Computed values

Formula & Space group & Case & Theory & Remark & Result \\
\hline
HfNbO4 & I-4m2 & at 12 GPa & PBEsol & - & mean atomic volume 12 Å³/atom \\
monoclinic Ba2Sr2AsSbCl2 & P2/m, No. 10 & - & PBEsol & doubtful & mean electronic dielectric constant ε$_{∞}$ 6.697; directionally averaged long-wavelength refractive index 2.588 \\
In$_{4}$SSe & #12 & +2% biaxial strain in the (001) plane, other dimensions held & AM05 & - & electronic density of states near the Fermi level (within about 0.2 eV) 0.284 states/eV per atom \\
PbCd$_{4}$Te$_{2}$Se$_{3}$ & #8 & - & r2SCAN & - & E$_{f}$ -0.6 eV/atom \\
Cs$_{5}$H$_{3}$F$_{2}$ & #12 & +1.2% biaxial strain in the (001) plane & r2SCAN & - & a 14.70 Å; unit-cell edge length b 4.433 Å; c lattice constant 10.70 Å; volumetric mass density 3.870 g/cc; mean nearest-neighbor separation 3.063 Å; shortest Cs–neighbor distance in the first coordination shell 3.028 Å \\
RuGe$_{2}$ & #140 & - & PET-OMat-S (machine-learned potential) & - & compression modulus 140 GPa \\
Sr$_{2}$AgZn & #225 & - & r2SCAN-L & - & mean atomic volume 30 Å³/atom \\
Mg$_{4}$STe$_{3}$ & #31 & - & PBEsol+D3(BJ) & - & E$_{f}$ -0.9 eV/atom \\